Calculated properties

compound  space group  case  experiment  theory  calculated Eg [eV]
Fe2Mg6Ni3O12  C2  -  -  r2SCAN+U  2.3
tetragonal BaCu2S2  -  -  BaCu2S2 (phase not stated): band gap 2.3 eV  an optimally tuned hybrid with spin-orbit coupling  1.6
BaNi2Al  P21/m  -  -  r2SCAN  0.0
Ni3Sn4  C2/m  -  band gap 0 eV (metallic, no gap)  r2SCAN  0.0
Al2O7V2  P-1  ISPIN = 1  -  r2SCAN  0.3
KNaAg2(NO3)2F2  Imm2  -  -  HSE06  3.3
SiTa  P213  -  -  r2SCAN  0.0
In3WO6  P-1  -  -  r2SCAN+rVV10  1.8